Simulation summary

Q: What does PW6B95-D3(BJ)//ωB97X-D3(BJ) give for the homogeneous gas reaction in which RhF6 and BCl3 swap ligands to yield RhClF5 and BCl2F (remark: not checked against measurements)?
A: The heat of reaction ΔH at 298 K is -108.4 kJ/mol.

Task: estimate the PBE0-D3(BJ)//ωB97X-D3(BJ) result for the gas-phase ligand exchange ZrHF3 + SiH4 → ZrH2F2 + SiH3F (remark: not checked against measurements).
Answer: heat of reaction ΔH at 298 K 112.4 kJ/mol

Q: What does r2SCAN-D4//ωB97X-D3(BJ) give for the gas-phase protolysis MoO2F2 + HN(CH3)2 → MoO2(N(CH3)2)F + HF (remark: the same calculation in ωB97M-V missed its lab check on transition metals' reaction enthalpies)?
A: The heat of reaction ΔH at 298 K is 18.9 kJ/mol.

Task: estimate the CCSD(T)//ωB97X-D3(BJ) result for the reaction of MoO2Cl2 with CH3CH2OH to form MoO2(CH3CH2O)Cl and HCl in the gas phase (remark: the same calculation in ωB97M-V missed its lab check on transition metals' reaction enthalpies).
Answer: heat of reaction ΔH at 298 K 0.2 kJ/mol